crystal & method & result \\
\hline
10 µm of 3C-GaN, doped to 1e16 cm⁻³ & VASP (PBE) & breakdown voltage 567 V; peak breakdown field 1.46 MV/cm; log₁₀ J$_{tun}$ at breakdown -4.02 A/cm²; e⁻ drift velocity at breakdown 1.18 10⁷ cm/s; hole impact ionization threshold energy 2.93 eV \\
3C-BN (20 µm thick, doping 2.5e15 cm⁻³) & VASP (mBJ) & breakdown voltage 7450 V; field giving 10⁴ impact ionizations per electron per centimeter 7.57 MV/cm; hole impact ionization threshold energy 7.50 eV \\